First-principles data

When H in an interstitial position (H(i)) in 2H-molybdenum ditelluride (chemical potentials referenced to the elemental phases) is calculated with r2SCAN+rVV10 with HSE06 band edges (remark: not checked against measurements), the formation energy with Fermi level in mid gap is 0.31 eV and the most stable charge with Fermi level in mid gap is 1 e.
When O on Se's site in rock-salt PbSe (Fm-3m) (with the pure elements as reservoirs) is calculated with rev-vdW-DF2 with HSE06 band edges (remark: not checked against measurements), the formation energy with Fermi level in mid gap is -0.37 eV and the most stable charge with Fermi level in mid gap is 0.00 e.
We ran rev-vdW-DF2 with HSE06 band edges on K on Ge's site in Ge4SeS3 (P-1) (an ordered alloy, on the 2i site with 3 S neighbours at a mean 2.44 Å, with the pure elements as reservoirs) (remark: not checked against measurements) and found that its formation energy with Fermi level in mid gap is -1.55 eV and its most stable charge with Fermi level in mid gap is -1 e.
We ran rev-vdW-DF2 with HSE06 band edges on Re on In's site in InAl3P4 (P-43m) (an ordered alloy, with the pure elements as reservoirs) (remark: not checked against measurements) and found that its formation energy with Fermi level in mid gap is 2.59 eV and its most stable charge with Fermi level in mid gap is 0.00 e.
When interstitial Si in BiSbTe3 (P2/m) (an ordered alloy, with the pure elements as reservoirs) is calculated with rev-vdW-DF2 with HSE06 band edges (remark: an unsure finite-size correction; a lower state may be missing; not checked against measurements), the formation energy with Fermi level in mid gap is 1.47 eV and the most stable charge with Fermi level in mid gap is 2 e.
We ran rev-vdW-DF2 with HSE06 band edges on Sb on P's site in InAlP2 (P-4m2) (with the pure elements as reservoirs) (remark: not checked against measurements) and found that its formation energy with Fermi level in mid gap is 1.12 eV and its most stable charge with Fermi level in mid gap is 0.00 e.
When a substitutional Rh impurity at the Al site (RhAl) in YAl3N4 (Cm, No. 8) (ordered-alloy cell, site 2a, N coordination number 4, mean distance to these N atoms 1.95 Å, with elemental reference states as the atomic chemical potentials) is calculated with HSE06 (remark: a hybrid suits this metal reservoir poorly; not checked against measurements), the formation energy with Fermi level in mid gap is 5.08 eV, the most stable charge with Fermi level in mid gap is 0.00 e, the formation energy with Fermi level at valence band top (charge +2) is 2.99 eV, the formation energy with Fermi level at valence band top (charge +1) is 3.80 eV, the formation energy with Fermi level at valence band top (charge 0) is 5.08 eV and the formation energy with Fermi level at valence band top (charge -1) is 7.22 eV.
We ran r2SCAN with HSE06 band edges on Ag on Si's site in ZrSiO4 (I41/amd) (with the pure elements as reservoirs) (remark: not converged with the cell's size; not checked against measurements) and found that its formation energy with Fermi level in mid gap is 11.24 eV and its most stable charge with Fermi level in mid gap is -2 e.
We ran r2SCAN with HSE06 band edges on Mn in an interstitial position (Mn(i)) in ordered Ga0.75Al0.25P (P-43m, No. 215) (ordered alloy, elemental reference states for all atomic chemical potentials) (remark: a lower state may be missing; not checked against measurements) and found that its formation energy with Fermi level in mid gap is 1.85 eV and its most stable charge with Fermi level in mid gap is 2 e.
We ran r2SCAN+rVV10 with HSE06 band edges on a substitutional Ge impurity at the Sb site (GeSb) in stibnite antimony(III) sulfide (Pnma, No. 62) (4c Wyckoff site, 5 S neighbors at an average of 2.70 Å, chemical potentials referenced to the elemental phases (Δμi = 0)) (remark: not checked against measurements) and found that its formation energy with Fermi level in mid gap is 0.34 eV and its most stable charge with Fermi level in mid gap is -1 e.
When Cu on Nb's site in B-Nb2O5 (C2/c) (with the pure elements as reservoirs) is calculated with rev-vdW-DF2 with HSE06 band edges (remark: not checked against measurements), the formation energy with Fermi level in mid gap is 9.87 eV and the most stable charge with Fermi level in mid gap is -2 e.
When W in an interstitial position (W(i)) in orthorhombic antimony(III) selenide (chemical potentials referenced to the elemental phases) is calculated with rev-vdW-DF2 with HSE06 band edges (remark: a lower state may be missing; the guest may have taken a host atom's site; not checked against measurements), the formation energy with Fermi level in mid gap is 1.96 eV and the most stable charge with Fermi level in mid gap is 2 e.
We ran HSE06 on interstitial B in Aurivillius-phase SrBi2Ta2O9 (Cmc21) (with the pure elements as reservoirs) (remark: a lower state may be missing; not checked against measurements) and found that its formation energy with Fermi level in mid gap is -4.34 eV, its most stable charge with Fermi level in mid gap is 3 e, its formation energy with Fermi level at valence band top (charge +3) is -9.97 eV and its formation energy with Fermi level at valence band top (charge +1) is -2.72 eV.
When interstitial Pt in zinc-blende InSb (F-43m) (with the pure elements as reservoirs) is calculated with rev-vdW-DF2 with HSE06 band edges (remark: an unsure finite-size correction; a lower state may be missing; not checked against measurements), the formation energy with Fermi level in mid gap is 1.05 eV and the most stable charge with Fermi level in mid gap is 0.00 e.
We ran rev-vdW-DF2 with HSE06 band edges on a substitutional Zn impurity at the Bi site (ZnBi) in rhombohedral bismuth(III) telluride (R-3m, No. 166) (chemical potentials referenced to the elemental phases) (remark: not checked against measurements) and found that its formation energy with Fermi level in mid gap is 0.29 eV and its most stable charge with Fermi level in mid gap is -1 e.
We ran HSE06 on Na in an interstitial position (Na(i)) in ordered Mg0.75Cd0.25Te (P-43m, No. 215) (ordered alloy, elemental reference states for all atomic chemical potentials) (remark: a lower state may be missing; not checked against measurements) and found that its formation energy with Fermi level in mid gap is -0.49 eV, its most stable charge with Fermi level in mid gap is 1 e and its formation energy with Fermi level at valence band top (charge +1) is -1.87 eV.